Simulation summary

Task: estimate the r2SCAN meta-GGA result for Co5Al4Si (space group P4/mmm).
Answer: G 118 GPa and Young's modulus 295 GPa

Q: What does r²SCAN+rVV10 give for Zn4TeSe3 (space group #160)?
A: The G is 28 GPa and the Young's modulus is 74 GPa.

Q: What does r2SCAN meta-GGA give for Ti2TaC2 (space group #15)?
A: The G is 136 GPa and the Young's modulus is 333 GPa.

Q: What does DFT (PBEsol) give for TiTa3C4 (space group #221)?
A: The G is 234 GPa and the Young's modulus is 568 GPa.